DFT results

Compound; Symmetry; System; Functional; Ionisation energy [eV]
In3Al2P4Sb; R3m; (11-20) surface, 4.1 Å film; DFT-LDA; 5.69
OsTlO₃; R3̄; (101̄1)-oriented surface, 9.0 Å thick; HSE12s+SOC; 4.63